| Crystal | Symmetry | Theory | Bulk modulus B0 [GPa] |
|---|---|---|---|
| La3BiCu2O8 | P4mm | r²SCAN | 136 |